DFT results

At the HISS + transition-state theory with r2SCAN prefactors level, Cl occupying the oxygen site in amorphous 2:1:1 In-Ga-Zn oxide (site average) (remark: a learned potential made the glass; not checked against measurements; a lower hop is often missed; one hop doesn't show how mobile it is) shows a log10 of the lowest-barrier hop's rate per second (charge +1, Cl moves to another place, at 100 °C) of -11.6, a log10 of the lowest-barrier hop's rate per second (charge +1, Cl moves to another place, at 250 °C) of -4.6 and a log10 of the lowest-barrier hop's rate per second (charge +1, Cl moves to another place, at 400 °C) of -0.7.
At the HSE06 + transition-state theory with r2SCAN prefactors level, interstitial F in a-InGaZnO4 at a reduced density of 4.75 g/cm³ (site average) (remark: a learned potential made the glass; not checked against measurements; a lower hop is often missed; one hop doesn't show how mobile it is; leaves out hops that are too fast for the theory, which lowers the mean) shows a log10 of the lowest-barrier hop's rate per second (charge -1, F moves to another place, at 100 °C) of 0.5, a log10 of the lowest-barrier hop's rate per second (charge -1, F moves to another place, at 250 °C) of 4.0 and a log10 of the lowest-barrier hop's rate per second (charge -1, F moves to another place, at 400 °C) of 6.0.
At the HSE06 (relaxed in HSE06) + transition-state theory with r2SCAN prefactors level, F on O's site in amorphous In-Ga oxide (In:Ga = 2:1) (mean over sites) (remark: a learned potential made the glass; not checked against measurements; a lower hop is often missed; one hop doesn't show how mobile it is) shows a log10 of the lowest-barrier hop's rate per second (charge +1, F moves to another place, at 100 °C) of -5.8, a log10 of the lowest-barrier hop's rate per second (charge +1, F moves to another place, at 250 °C) of -0.3 and a log10 of the lowest-barrier hop's rate per second (charge +1, F moves to another place, at 400 °C) of 2.7.
At the HSE06 (relaxed in HSE06) + transition-state theory with r2SCAN prefactors level, F_i in a-In-Zn-O (In:Zn = 1:5) (site average) (remark: a learned potential made the glass; not checked against measurements; a lower hop is often missed; one hop doesn't show how mobile it is) shows a log10 of the lowest-barrier hop's rate per second (charge -1, F moves to another place, at 100 °C) of 0.3, a log10 of the lowest-barrier hop's rate per second (charge -1, F moves to another place, at 250 °C) of 4.1 and a log10 of the lowest-barrier hop's rate per second (charge -1, F moves to another place, at 400 °C) of 6.1.
At the HISS + transition-state theory with r2SCAN prefactors level, oxygen vacancy in amorphous mixed In–Sc oxide, metal ratio In:Sc = 5:1 (site average) (remark: a learned potential made the glass; not checked against measurements) shows a log10 of the lowest-barrier hop's rate per second (charge +2, the vacancy moves, at 100 °C) of 4.2, a log10 of the lowest-barrier hop's rate per second (charge +2, the vacancy moves, at 250 °C) of 6.7 and a log10 of the lowest-barrier hop's rate per second (charge +2, the vacancy moves, at 400 °C) of 8.1.
According to DD-PBE0 + transition-state theory with r2SCAN prefactors, V_O in amorphous In-Sn-Zn-O (In:Sn:Zn = 4:1:1 at. ratio) (site average) (remark: a learned potential made the glass; not checked against measurements; leaves out hops that are too fast for the theory, which lowers the mean) has a log10 of the lowest-barrier hop's rate per second (charge +2, the vacancy moves, at 100 °C) of 3.7, a log10 of the lowest-barrier hop's rate per second (charge +2, the vacancy moves, at 250 °C) of 6.4 and a log10 of the lowest-barrier hop's rate per second (charge +2, the vacancy moves, at 400 °C) of 7.9.
At the HSE06 (relaxed in HSE06) + transition-state theory with r2SCAN prefactors level, Cl_i in a-In-Ga-O (In:Ga = 1:2) (site average) (remark: a learned potential made the glass; not checked against measurements; a lower hop is often missed; one hop doesn't show how mobile it is) shows a log10 of the lowest-barrier hop's rate per second (charge -1, Cl moves to another place, at 100 °C) of -6.7, a log10 of the lowest-barrier hop's rate per second (charge -1, Cl moves to another place, at 250 °C) of -1.0 and a log10 of the lowest-barrier hop's rate per second (charge -1, Cl moves to another place, at 400 °C) of 2.1.
According to HISS + transition-state theory with r2SCAN prefactors, H_i in a-Sn-Zn-O (Sn:Zn = 1:2) (site average) (remark: a learned potential made the glass; not checked against measurements; only 6 of 18 sites gave a value; in r2SCAN it would probably ionise first at some sites) has a log10 of the lowest-barrier hop's rate per second (charge -1, from H on metal to a hydroxyl, at 100 °C) of 0.2, a log10 of the lowest-barrier hop's rate per second (charge -1, from H on metal to a hydroxyl, at 250 °C) of 4.0 and a log10 of the lowest-barrier hop's rate per second (charge -1, from H on metal to a hydroxyl, at 400 °C) of 6.1.
At the DD-PBE0 + transition-state theory with r2SCAN prefactors level, O_i in a-In-Zn-O (In:Zn = 1:3) (site average) (remark: a learned potential made the glass; not checked against measurements; it may sooner change its charge at some sites; a lower hop is often missed) shows a log10 of the lowest-barrier hop's rate per second (charge -2, the spare oxide ion moves on, at 100 °C) of 3.5, a log10 of the lowest-barrier hop's rate per second (charge -2, the spare oxide ion moves on, at 250 °C) of 6.2 and a log10 of the lowest-barrier hop's rate per second (charge -2, the spare oxide ion moves on, at 400 °C) of 7.7.
According to DD-PBE0 + transition-state theory with r2SCAN prefactors, O_i in a-Ga-Zn-O (Ga:Zn = 1:5) (site average) (remark: a learned potential made the glass; not checked against measurements; it may sooner change its charge at most sites; a lower hop is often missed) has a log10 of the lowest-barrier hop's rate per second (charge 0, the O-O bond passes to another pair of O, at 100 °C) of -8.1, a log10 of the lowest-barrier hop's rate per second (charge 0, the O-O bond passes to another pair of O, at 250 °C) of -2.0 and a log10 of the lowest-barrier hop's rate per second (charge 0, the O-O bond passes to another pair of O, at 400 °C) of 1.4.
At the HISS + transition-state theory with r2SCAN prefactors level, F occupying the oxygen site in amorphous 1:3:2 In-Ga-Zn oxide (site average) (remark: a learned potential made the glass; not checked against measurements; a lower hop is often missed; one hop doesn't show how mobile it is) shows a log10 of the lowest-barrier hop's rate per second (charge +1, F moves to another place, at 100 °C) of -10.6, a log10 of the lowest-barrier hop's rate per second (charge +1, F moves to another place, at 250 °C) of -3.9 and a log10 of the lowest-barrier hop's rate per second (charge +1, F moves to another place, at 400 °C) of -0.2.
At the HISS + transition-state theory with r2SCAN prefactors level, Cl_i in a-In-Zn-O (In:Zn = 1:1) (site average) (remark: a learned potential made the glass; not checked against measurements; a lower hop is often missed; one hop doesn't show how mobile it is) shows a log10 of the lowest-barrier hop's rate per second (charge -1, Cl moves to another place, at 100 °C) of -5.0, a log10 of the lowest-barrier hop's rate per second (charge -1, Cl moves to another place, at 250 °C) of 0.1 and a log10 of the lowest-barrier hop's rate per second (charge -1, Cl moves to another place, at 400 °C) of 2.9.
At the r2SCAN + transition-state theory level, Cl_O in a-In2O3 (site average) (remark: a learned potential made the glass; not checked against measurements; a lower hop is often missed; one hop doesn't show how mobile it is) shows a log10 of the lowest-barrier hop's rate per second (charge +1, Cl moves to another place, at 100 °C) of -0.8, a log10 of the lowest-barrier hop's rate per second (charge +1, Cl moves to another place, at 250 °C) of 3.3 and a log10 of the lowest-barrier hop's rate per second (charge +1, Cl moves to another place, at 400 °C) of 5.5.
According to HSE06 (relaxed in HSE06) + transition-state theory with r2SCAN prefactors, an O vacancy occupied by two H in amorphous In-Ga-Zn oxide with In:Ga:Zn = 1:1:2 (site average) (remark: a learned potential made the glass; not checked against measurements; in r2SCAN it would probably ionise first at some sites) has a log10 of the lowest-barrier hop's rate per second (charge 0, from two H on metals to H2, at 100 °C) of -2.1 and a log10 of the lowest-barrier hop's rate per second (charge 0, from two H on metals to H2, at 250 °C) of 2.4.
At the r2SCAN + transition-state theory level, an O vacancy holding two H in amorphous In-Ga oxide (In:Ga = 1:1) (mean over sites) (remark: a learned potential made the glass; not checked against measurements) shows a log10 of the lowest-barrier hop's rate per second (charge 0, from two H on metals to one H on metal and a hydroxyl, at 250 °C) of 1.5.
According to HSE06 + transition-state theory with r2SCAN prefactors, an O vacancy holding one H in amorphous In-Ta oxide (In:Ta = 5:1) (mean over sites) (remark: a learned potential made the glass; not checked against measurements; in r2SCAN it would probably ionise first at some sites) has a log10 of the lowest-barrier hop's rate per second (charge +1, from H on metal to a hydroxyl, at 100 °C) of -2.2, a log10 of the lowest-barrier hop's rate per second (charge +1, from H on metal to a hydroxyl, at 250 °C) of 2.2 and a log10 of the lowest-barrier hop's rate per second (charge +1, from H on metal to a hydroxyl, at 400 °C) of 4.6.
At the HSE06 + transition-state theory with r2SCAN prefactors level, a-In-Ga-Zn-O (In:Ga:Zn = 10:1:1) containing an F_i defect (site average) (remark: a learned potential made the glass; not checked against measurements; a lower hop is often missed; one hop doesn't show how mobile it is) shows a log10 of the lowest-barrier hop's rate per second (charge -1, F moves to another place, at 100 °C) of -2.7, a log10 of the lowest-barrier hop's rate per second (charge -1, F moves to another place, at 250 °C) of 1.8 and a log10 of the lowest-barrier hop's rate per second (charge -1, F moves to another place, at 400 °C) of 4.3.
According to HISS + transition-state theory with r2SCAN prefactors, an O vacancy binding two H atoms in amorphous Ga-Zn-O (Ga:Zn = 5:1) (site average) (remark: a learned potential made the glass; not checked against measurements) has a log10 of the lowest-barrier hop's rate per second (charge 0, from two H on metals to H2, at 100 °C) of -7.8, a log10 of the lowest-barrier hop's rate per second (charge 0, from two H on metals to H2, at 250 °C) of -1.8 and a log10 of the lowest-barrier hop's rate per second (charge 0, from two H on metals to H2, at 400 °C) of 1.5.
At the HISS + transition-state theory with r2SCAN prefactors level, an H-occupied O vacancy in amorphous In-Sb oxide with In:Sb = 5:1 (site average) (remark: a learned potential made the glass; not checked against measurements; in r2SCAN it would probably ionise first at some sites) shows a log10 of the lowest-barrier hop's rate per second (charge +1, from H on metal to a hydroxyl, at 100 °C) of -1.0, a log10 of the lowest-barrier hop's rate per second (charge +1, from H on metal to a hydroxyl, at 250 °C) of 3.0 and a log10 of the lowest-barrier hop's rate per second (charge +1, from H on metal to a hydroxyl, at 400 °C) of 5.3.